First-principles data

InMo₂Te₈Zr₂ (Imm2, #44) by PBEsol => density of states N(E) averaged over approximately E_F ± 0.4 eV 0.373 states/eV per atom, highest spin moment of any atom 0.000 Bohr magnetons